Simulation summary

F-43m GaAs(110) on P4/nmm SnO(001)
functional: r²SCAN+rVV10 with HSE06 band edges
VBO (film relative to the substrate): -0.0468 eV
CBO (film relative to the substrate): 1.02 eV

LiBr (110)/Sr2PdO3 (001)
functional: r²SCAN+rVV10 with HSE06 band edges
VBO (film relative to the substrate): -0.404 eV
CBO (film relative to the substrate): 3.70 eV

Fm-3m LiF(100) on P4mm BaTiO3(110), fit 2
functional: r²SCAN+rVV10 with HSE06 band edges
VBO (film relative to the substrate): -2.54 eV
CBO (film relative to the substrate): 6.02 eV

MgBe2N2 (10-11)/AgAlTe2 (101)
functional: r²SCAN+rVV10 with HSE06 band edges
VBO (film relative to the substrate): -0.687 eV
CBO (film relative to the substrate): 2.78 eV

Fm-3m LiCl(100) on Cmcm MgTi2O5(110)
functional: r²SCAN+rVV10 with HSE06 band edges
VBO (film relative to the substrate): -0.196 eV
CBO (film relative to the substrate): 3.25 eV

Pbcm TlF(100) on Pm-3m LaAlO3(110)
functional: r²SCAN+rVV10 with HSE06 band edges
VBO (film relative to the substrate): 1.27 eV
CBO (film relative to the substrate): -0.107 eV

SrS (100)/KN3 (001)
functional: r²SCAN+rVV10 with HSE06 band edges
VBO (film relative to the substrate): 1.98 eV
CBO (film relative to the substrate): -0.128 eV

BaMgF4 (010)/Sr2Nb2O7 (010)
functional: r²SCAN+rVV10 with HSE06 band edges
VBO (film relative to the substrate): -2.76 eV
CBO (film relative to the substrate): 2.65 eV

BaF2 (110)/BaZnO2 (10-10)
functional: r²SCAN+rVV10 with HSE06 band edges
VBO (film relative to the substrate): -3.03 eV
CBO (film relative to the substrate): 1.82 eV

AlSb (110)/FeSi (110)
functional: r²SCAN+rVV10 with HSE06 band edges
VBO (film relative to the substrate): -0.0409 eV
CBO (film relative to the substrate): 0.0576 eV

NiF2 (100)/Te2SO7 (010)
functional: r²SCAN+rVV10 with HSE06 band edges
VBO (film relative to the substrate): 0.662 eV
CBO (film relative to the substrate): 1.83 eV

BaO (100)/Bi2MoO6 (110), fit 2
functional: r²SCAN+rVV10 with HSE06 band edges
VBO (film relative to the substrate): 1.27 eV
CBO (film relative to the substrate): 1.45 eV

BiOBr (001)/HgI2 (001)
functional: r²SCAN+rVV10 with HSE06 band edges
VBO (film relative to the substrate): -1.49 eV
CBO (film relative to the substrate): -0.468 eV

SnS2 (0001)/Bi2Se3 (0001), fit 2
functional: r²SCAN+rVV10 with HSE06 band edges
VBO (film relative to the substrate): -1.43 eV
CBO (film relative to the substrate): 0.635 eV

trigonal GeO2 (10-10)/SnO2 (101)
functional: r²SCAN+rVV10 with HSE06 band edges
VBO (film relative to the substrate): 0.103 eV
CBO (film relative to the substrate): 2.68 eV

NaBr (110)/Sc2Te3 (001), fit 2
functional: r²SCAN+rVV10 with HSE06 band edges
VBO (film relative to the substrate): -3.24 eV
CBO (film relative to the substrate): 1.77 eV